Simulation summary

Crystal  Symmetry  System  Theory  Result
FeGeSbO6  P42nm  -  r2SCAN+U and HSE06  maximum longitudinal piezoelectric stress coefficient 0.08 C/m2; maximum longitudinal piezoelectric strain coefficient 0.3 pC/N; largest piezoelectric shear constant d 0.7 pC/N; magnitude of dh 0.1 pC/N; piezoelectric voltage constant g33 maximized over crystal orientation 2.4 mV m/N; largest electromechanical coupling k_t² 0.0 %
BiSiTe3  #162  at T = 300 K  r2SCAN+rVV10  median velocity of phonons carrying heat along the worst-conducting direction 0.86 km/s; median relaxation time of heat-carrying phonons along the lowest-κ direction 58 ps